[r2SCAN] SmNiSi₃ (Cmmm, No. 65): width of the hyperbolic energy window = 0.00 eV, chroma √(a*² + b*²) = 1, perceptual lightness L* = 76.6, a* value = 0.00, CIE 1976 colour parameter b* = 1, minimum ħω_p over polarizations = 2.56 eV
[r2SCAN] Nb5Si4 (P41212): width of the hyperbolic energy window = 0.00 eV, chroma √(a*² + b*²) = 4, perceptual lightness L* = 75, a* value = 1, CIE 1976 colour parameter b* = 4, minimum ħω_p over polarizations = 2.12 eV
[r2SCAN] MnFeB₂ (P2₁/m, No. 11): width of the hyperbolic energy window = 0.00 eV, chroma √(a*² + b*²) = 4, perceptual lightness L* = 78, a* value = 1, CIE 1976 colour parameter b* = 4, minimum ħω_p over polarizations = 3.41 eV
[r2SCAN] ZrFe₄Al (F4̄3m, No. 216): width of the hyperbolic energy window = 0.00 eV, chroma √(a*² + b*²) = 6, perceptual lightness L* = 80, a* value = -1, CIE 1976 colour parameter b* = 6, minimum ħω_p over polarizations = 3.24 eV
[r2SCAN] Sc₄SbS₂ (Cmcm, No. 63): width of the hyperbolic energy window = 0.00 eV, chroma √(a*² + b*²) = 12, perceptual lightness L* = 72, a* value = 0.00, CIE 1976 colour parameter b* = 12, minimum ħω_p over polarizations = 1.79 eV
[r2SCAN] CaCu5-type YCu₅: width of the hyperbolic energy window = 0.00 eV, chroma √(a*² + b*²) = 10, perceptual lightness L* = 83, a* value = 1, CIE 1976 colour parameter b* = 10, minimum ħω_p over polarizations = 4.91 eV
[r2SCAN] Bi₁₂WO₂₀ (I23, No. 197): width of the hyperbolic energy window = 0.00 eV, chroma √(a*² + b*²) = 9, perceptual lightness L* = 41, a* value = -4, CIE 1976 colour parameter b* = -8, minimum ħω_p over polarizations = 1.54 eV
[r2SCAN] Cr₃AlC₂ (P6₃/mmc, No. 194): width of the hyperbolic energy window = 0.00 eV, chroma √(a*² + b*²) = 3, perceptual lightness L* = 73, a* value = 2, CIE 1976 colour parameter b* = 2, minimum ħω_p over polarizations = 2.22 eV